DFT results

We ran r2SCAN on a neutral monovacancy (Va_{C}) (site 2 of 2) in C (space group R-3m, No. 166) (36-atom cell, from the pure elements) (remark: doubtful: it includes the strain energy of another functional's geometry) and found that its defect formation energy is 8.0 eV. When B1 NaBr is calculated with PBEsol, the static k value is 6. As measured, NaBr (Fm-3m) has a static permittivity of 6.27 (298 K). We ran r²SCAN+D3(BJ) on a (111) film of LuH2 (about 14 Å thick) and found that its DOS within ~0.2 eV of EF is 0.148 states/eV per atom. When an atomically thin sheet of Bi3SbTe6 (space group Cm, No. 8) (1 layer) is calculated with PBE+D3(BJ), the CBM depth below vacuum is 4.3 eV. When a (110) slab of PtNiAl2 (space group Pmmm, No. 47) (6.4 Å film) is calculated with PBE (remark: doubtful), the DOS within ~0.2 eV of EF is 0.495 states/eV per atom. When Al2SbAs (space group P-4m2, No. 115) is calculated with r2SCAN, the theoretical max. energy gap near EF is 1.056 eV and the theoretical HOMO-LUMO energy gap ΔEHL is 1.056 eV. When Hg2MgZn2S2Te3 (space group Pm, No. 6) is calculated with r2SCAN (remark: doubtful: it includes the strain energy of another functional's geometry), the ΔEf is -0.5 eV/atom. When Ga substituting for Sn in SnSi3 (space group R3m) (1 in 7) is calculated with PBEsol, the energy of substitution is 0.0 eV. We ran PBE on a (001) slab of ZrSi2 (space group Cmcm, No. 63) (3.7 Å film) and found that its surface energy γ is 1.6 J m-2. When Cr5P4I4 (space group P3m1, No. 156) is calculated with PBEsol, the unit-cell parameter a is 7.282 Å and the c lattice constant is 5.870 Å. When a (11-20) slab of InN (7.1 Å film) is calculated with PBEsol, the ionization potential is 5.4 eV. We ran LDA on CuS2 (space group Pa-3) and found that its unit-cell parameter a is 5.657 Å. In the lab, CuS2 (Pa-3) shows a = 5.79 Å (pyrite, synthesized under high pressure). When a (001) slab of B20 NiSi (4.5 Å film) is calculated with PBEsol, the surface energy γ is 1.2 J m-2. We ran PBE on the (001) surface of rock-salt HfN (space group Fm-3m) (13.5 Å film) and found that its DOS within ~0.2 eV of EF is 0.273 states/eV per atom. When a (110) slab of BN (space group F-43m, No. 216) (11.5 Å film) is calculated with PBEsol, the theoretical bandgap energy is 2.4 eV. Experimentally, bulk BN (zincblende, F-43m) has a band gap of 6.4 eV (300 K, indirect). When a (110) slab of SnSeS (space group Imma, No. 74) (10.6 Å film) is calculated with PBEsol, the theoretical Eg^dir is 0.515 eV.